Computed values

r2SCAN shifted to the HSE06 gap run on potassium europium double molybdate (space group No. 2) finished: onset of direct absorption at 1 per μm = 2.96 eV, computed onset above band gap = 0.00 eV, onset of direct absorption at 10 per μm = 3.29 eV, direct absorption at 589 nm = 0.00 per μm, efficiency of an ideal solar cell 0.5 μm thick by direct absorption = 5.0 %
r2SCAN shifted to the HSE06 gap run on ordoñezite (zinc antimonate) finished: onset of direct absorption at 1 per μm = 3.55 eV, computed onset above band gap = 0.79 eV, onset of direct absorption at 10 per μm = 4.66 eV, direct absorption at 589 nm = 0.00 per μm, efficiency of an ideal solar cell 0.5 μm thick by direct absorption = 1.1 %
r2SCAN+rVV10 shifted to the HSE06 gap run on arsenic pentasulfide (space group No. 43) finished: onset of direct absorption at 1 per μm = 3.11 eV, computed onset above band gap = 0.12 eV, onset of direct absorption at 10 per μm = 3.58 eV, direct absorption at 589 nm = 0.00 per μm, efficiency of an ideal solar cell 0.5 μm thick by direct absorption = 3.2 %
r2SCAN+U shifted to the HSE06 gap run on Na2CoCl4 (space group Pnma) finished: onset of direct absorption at 1 per μm = 4.74 eV, computed onset above band gap = 0.03 eV, onset of direct absorption at 10 per μm = 5.01 eV, direct absorption at 589 nm = 0.00 per μm, efficiency of an ideal solar cell 0.5 μm thick by direct absorption = 0.0 %
r2SCAN shifted to the HSE06 gap run on Np2FeK3O9 (space group No. 164) finished: onset of direct absorption at 1 per μm = 3.32 eV, computed onset above band gap = 0.07 eV, onset of direct absorption at 10 per μm = 3.71 eV, direct absorption at 589 nm = 0.00 per μm, efficiency of an ideal solar cell 0.5 μm thick by direct absorption = 2.1 %
r2SCAN shifted to the HSE06 gap run on PtYF7 (space group No. 14) finished: onset of direct absorption at 1 per μm = 4.81 eV, computed onset above band gap = 0.17 eV, onset of direct absorption at 10 per μm = 7.03 eV, direct absorption at 589 nm = 0.00 per μm, efficiency of an ideal solar cell 0.5 μm thick by direct absorption = 0.0 %
r2SCAN+rVV10 shifted to the HSE06 gap run on C12H15ClN2OS (space group P-1) finished: onset of direct absorption at 1 per μm = 4.54 eV, computed onset above band gap = 0.17 eV, onset of direct absorption at 10 per μm = 5.17 eV, direct absorption at 589 nm = 0.00 per μm, efficiency of an ideal solar cell 0.5 μm thick by direct absorption = 0.0 %
r2SCAN+U+rVV10 shifted to the HSE06 gap run on Mn2Rb3GeCl9 (space group No. 164) finished: onset of direct absorption at 1 per μm = 4.15 eV, computed onset above band gap = 0.36 eV, onset of direct absorption at 10 per μm = 4.27 eV, direct absorption at 589 nm = 0.00 per μm, efficiency of an ideal solar cell 0.5 μm thick by direct absorption = 0.0 %